DFT results

Within r2SCAN+rVV10 with HSE06 band edges, I41md TaAs(103) on Fm-3m CdF2(110), fit 3 (remark: this method failed a lab check: a barrier's change between two metals on one substrate) is found to have a ΦBn of 0.195 eV and a ΦBp of 5.03 eV.